DFT results

Compound & Symmetry & Theory & Result \\
\hline
cubic ZrPtZn$_{2}$ intermetallic & F$\bar{4}$3m, #216 & DFT (r2SCAN) & plasma frequency ω$_{p}$ 2.91 eV; r.m.s. Fermi speed 3.50 ×10⁵ m/s; product of electrical resistivity ρ and carrier mean free path λ 23.9 ×10⁻¹⁶ Ω m² \\
BaHBr & P4/nmm & r²SCAN+rVV10 & conduction-band density-of-states effective mass 0.53 m0; N$_{c}$ at room temperature 9.7e+18 per cm³; spacing of the two lowest CBs 1.06 eV; hole eff. mass 1.1 m0; hole density-of-states effective mass 1.4 m0; N$_{v}$ at room temperature 4.2e+19 per cm³ \\
tetragonal FrKN$_{4}$ (francium potassium nitride) & I4$_{1}$/amd, #141 & DFT (r2SCAN) & mean Bader basin volume V$_{Bader}$ of Fr 43.5 Å³; mean Bader basin volume V$_{Bader}$ of K 20.3 Å³; mean Bader basin volume V$_{Bader}$ of N 19.1 Å³ \\
tetragonal Li$_{2}$LaNpF$_{8}$ (lithium lanthanum neptunium fluoride) & I$\bar{4}$, #82 & r²SCAN+U & spontaneous magnetization 0.29 T \\
tetragonal Sc$_{3}$Ir$_{2}$Ga intermetallic & P4/mmm, #123 & DFT (r2SCAN) & zz component of the Ga electric-field-gradient tensor in its principal axis system 1.80 ×10²¹ V/m²; asymmetry parameter η of the Ga EFG tensor 0.00; absolute value of the nuclear quadrupole coupling constant of gallium 7.44 MHz; highest Ga NQR frequency 3.72 MHz \\
Ca2PtO4 & Cmmm & DFT (r2SCAN) & m$_{h}$* (∥ b) 1.5 m0; hole effective mass along [001] 1.6 m0; hole mass along the a-axis 3.0 m0 \\
orthorhombic Sr$_{2}$MnHfSe$_{5}$ (strontium manganese hafnium selenide) & Cmc2$_{1}$, #36 & r²SCAN+rVV10 & mean Bader basin volume V$_{Bader}$ of Sr 19.2 Å³; mean Bader basin volume V$_{Bader}$ of Mn 14.1 Å³; mean Bader basin volume V$_{Bader}$ of Hf 13.6 Å³; mean Bader basin volume V$_{Bader}$ of Se 33.2 Å³ \\
double perovskite O$_{6}$OsSr$_{2}$Zn & - & DFT (r2SCAN) & absolute local spin moment on Os including SOC 0.86 Bohr magnetons; total spin magnetic moment with spin-orbit coupling 1.91 μB per formula unit \\